HSE06 on r2SCAN geometries run on Mo_i in amorphous Zr₂Al₂O₇, charge +1, Fermi level at mid-gap, mean over cells' lowest sites (remark: not checked against measurements; a learned potential made the glass) finished: solution energy referenced to the isolated Mo atom = -2.90 eV
ωB97M-V//ωB97X-D3(BJ) run on gaseous Hf(SH)3, name: tris(sulfanyl)hafnium (remark: not checked against measurements) finished: vertical IP = 7.33 eV, adiabatic IP = 6.98 eV, E(neutral) − E(anion) with both at the neutral equilibrium geometry = 1.12 eV, electron affinity (adiabatic, anion rearranged) = 3.53 eV, VDE of the rearranged anion = 4.48 eV
harmonic transition-state theory on optB88-vdW//rev-vdW-DF2 run on the reaction BH2Cl* → BH2* + Cl* on Mo(321) (remark: the same calculation in rev-vdW-DF2 missed its lab check on barriers) finished: log10 of the rate constant of the forward reaction in s⁻¹ at 200 °C = 12.9, log10 of the rate constant of the forward reaction in s⁻¹ at 300 °C = 13.0, log10 of the rate constant of the forward reaction in s⁻¹ at 400 °C = 13.0, log10 of the backward rate constant in site⁻¹ s⁻¹ at 300 °C and unit coverages = -1.0, log10 of the reaction probability per incident gas molecule at 300 °C = 0.0
B3LYP-D4/C-PCM run on aqueous reaction of H₂O₂ with Ge(GeH₃)F₂-GeH₃ (a model cluster for germanium) that oxidizes the Ge–Ge bond, 3 further explicit waters, etchant at 1 mol/L, multistep oxidation (remark: this method missed its lab check; ωB97M-V's barriers for Ge and SiGe are far above those from measured etch rates) finished: G(top) − G(bottom) at 25 °C for the two points that set the ωB97M-V barrier = 104.5 kJ mol⁻¹
r2SCAN + SOC run on TiNiSi-type LaPtSn (space group Pnma), r2SCAN structure, axes b < a < c finished: average Fermi velocity = 3.50 ×10⁵ m/s
DLPNO-CCSD(T)/CBS//B3LYP-D4 plus ωB97M-V/SMD solvation run on aqueous-phase Si–N bond scission by F⁻/NH₄⁺ in the SiN_x model cluster SiF₃-NHSiH₃, 3 further explicit waters, etchant at 1 mol/L, its parts already together, associative path (remark: this method missed its lab check; ωB97M-V's Si-N barriers are far below those from measured etch rates) finished: Gibbs free energy barrier at 25 °C (largest rise from the reactants or any preceding minimum) = 43.3 kJ mol⁻¹, common logarithm of the transition-state theory (TST) rate per bond per second with 1 molar pre-associated etchant at 25 °C = 5.2
r2SCAN+rVV10 run on a free-standing (001) film of 8 cation layers cut from monoclinic (P21/c) ZrO2, with 2 H2O taken up on each face per 27 Å² cell (remark: not checked against measurements) finished: surface stress fxx (x along the 5.13 Å cell edge, tensile > 0) = 0.03 N/m, surface stress f⊥ (perpendicular to the 5.13 Å cell edge, positive for tension) = 1.25 N/m, absolute value of the shear surface stress τxy with x parallel to the 5.13 Å lattice vector = 0.54 N/m
rev-vdW-DF2 run on dehydrogenation of NH₃* to NH₂* by adsorbed N,N'-dimethylacetamidinate to form the adsorbed amidine on Ni(111), HMe-amd: N,N'-dimethylacetamidine, Me-amd: N,N'-dimethylacetamidinate finished: TS N···H distance (bond cleavage) = 1.45 Å, N-H bond length in the transition state (forming bond) = 1.19 Å, transition-state imaginary-mode wavenumber with immobile slab atoms, sign dropped = 653 cm⁻¹, Bader charge on the adsorbate in the transition state (net) = -0.63 e, zero-point vibrational energy correction to the forward reaction barrier = -0.14 eV
rev-vdW-DF2//r2SCAN+rVV10 run on α-quartz SiO₂(0001) with 9.7 OH per nm² before adsorption, all in geminal Si(OH)2 pairs, after taking up 5.6 HF per nm², reaction HF(g) → HF(surface, split or whole), 1.44 nm² cell (remark: not checked against measurements) finished: mean energy change of the reaction on going from zero to this coverage = -0.64 eV, ΔEr averaged over the coverage interval starting at 4.2 nm⁻² and ending at this coverage = -0.49 eV
ωB97M-V//r2SCAN+rVV10 run on acetylacetone (enol) adsorbed on bare α-Al2O3(0001), coverage 0.73 per nm², reacted: split into C5H7O2 (on Al) and H (on O), 1 O-H bond opened (remark: other products may be lower) finished: adsorption energy of the reacted state relative to the gas-phase molecule (negative if exothermic) = -3.16 eV
transition-state theory on rev-vdW-DF2//r2SCAN+rVV10 run on amorphous HfO₂ with 6.7 OH/nm², reaction O-H* + Ru(EtCp)(dmpd) → O-Ru(EtCp)* + Hdmpd (Ru(EtCp)(dmpd) = (2,4-dimethylpentadienyl)(ethylcyclopentadienyl)ruthenium), 1.19 nm² cell, gas at 10 Pa (remark: not checked against measurements; one patch of a glass that a learned potential made) finished: Arrhenius activation energy for desorption of the gaseous product at 250 °C = 1.01 eV, log10[k_des(product) (s⁻¹)] at 250 °C = 10.3
B2GP-PLYP-D3(BJ)//ωB97X-D3(BJ) run on the gas-phase dissociative ionization e⁻ + AsHMe → AsMe⁺ + H + 2 e⁻ (remark: not checked against measurements) finished: thermodynamic threshold energy at 0 K = 11.35 eV